{"compound": "Ca2LaIn9", "space_group": "I4/mmm", "system": "I4/mmm order with 56% unlike pairs", "method": "MACE-MPA-0 (machine-learned potential)", "E_form [eV per atom]": -0.38}
{"compound": "ThSi2-type YSi2", "method": "LDA", "remark": "doubtful: it includes the strain energy of another functional's geometry", "E_form [eV per atom]": -0.63}
{"compound": "Pb2MgSeTe2", "space_group": "I4/mmm, no. 139", "method": "PET-OMat-S (machine-learned potential)", "E_form [eV per atom]": -0.56}
{"compound": "AuC2N3", "space_group": "Cmcm, no. 63", "method": "HSE06+D3(BJ)", "remark": "doubtful: it includes the strain energy of another functional's geometry", "E_form [eV per atom]": 0.49}
{"compound": "Sc4SiGeS2", "space_group": "P2/m", "method": "SCAN", "remark": "doubtful: it includes the strain energy of another functional's geometry", "E_form [eV per atom]": -1.47}
{"compound": "SnSiO3", "space_group": "R3m, no. 160", "method": "PBEsol", "E_form [eV per atom]": -1.91}
{"compound": "Fe3CoPt4", "space_group": "C2/m", "method": "PET-OMat-S (machine-learned potential)", "E_form [eV per atom]": -0.21}
{"compound": "SbSO", "space_group": "I4/mmm", "method": "PBEsol", "E_form [eV per atom]": -0.80}
{"compound": "Sr4CaO5", "space_group": "I4/m, no. 87", "method": "LDA", "remark": "doubtful: it includes the strain energy of another functional's geometry", "E_form [eV per atom]": -3.08}
{"compound": "N2S3O", "space_group": "Cc, no. 9", "method": "rev-vdW-DF2", "E_form [eV per atom]": -0.02}
{"compound": "Sc6MoO12", "space_group": "R-3, no. 148", "method": "r2SCAN", "E_form [eV per atom]": -3.53}
{"compound": "Nb3Mn2Ag", "space_group": "P4/mmm, no. 123", "method": "PET-OMat-S (machine-learned potential)", "E_form [eV per atom]": 0.04}
{"compound": "ScPtCuAl", "space_group": "F-43m, no. 216", "method": "HSE06", "remark": "doubtful: it includes the strain energy of another functional's geometry", "E_form [eV per atom]": -0.92}
{"compound": "chalcopyrite CdGeP2", "space_group": "I-42d", "experiment": "formation enthalpy -97.2 kJ/mol, or -0.252 eV/atom", "method": "WC", "remark": "doubtful: it includes the strain energy of another functional's geometry", "E_form [eV per atom]": -0.09}
{"compound": "Cu2GeTe3", "space_group": "Cm, no. 8", "experiment": "Cu2GeTe3 (phase not stated): formation enthalpy -92 kJ/mol (298 K, EMF)", "method": "PBEsol", "E_form [eV per atom]": -0.02}
{"compound": "RbYSe2", "space_group": "R-3m, no. 166", "method": "r2SCAN", "E_form [eV per atom]": -2.05}
{"compound": "LuCuZnAs2", "space_group": "P3m1, no. 156", "method": "PBEsol", "E_form [eV per atom]": -0.61}
{"compound": "Cd4Sn3Se2Te5", "space_group": "R3m, no. 160", "method": "PBEsol", "E_form [eV per atom]": -0.32}
{"compound": "Bi4SnTe4", "space_group": "C2/m", "method": "LDA", "remark": "doubtful: it includes the strain energy of another functional's geometry", "E_form [eV per atom]": -0.10}
{"compound": "RuNiAl2", "space_group": "P4/mmm, no. 123", "method": "SevenNet-0 (machine-learned potential)", "E_form [eV per atom]": -0.73}
{"compound": "RhGa2", "space_group": "P4/mmm", "method": "HSE06", "remark": "doubtful: it includes the strain energy of another functional's geometry", "E_form [eV per atom]": -0.63}
{"compound": "FeRh4Zn2Sn", "space_group": "P4/mmm, no. 123", "method": "MACE-MPA-0 (machine-learned potential)", "E_form [eV per atom]": -0.38}
{"compound": "WVTe4", "space_group": "Cmm2, no. 35", "method": "HSE06", "remark": "doubtful: it includes the strain energy of another functional's geometry", "E_form [eV per atom]": -0.21}
{"compound": "WRh4Al3", "space_group": "I4/mmm", "method": "r2SCAN-L", "remark": "doubtful: it includes the strain energy of another functional's geometry", "E_form [eV per atom]": -0.64}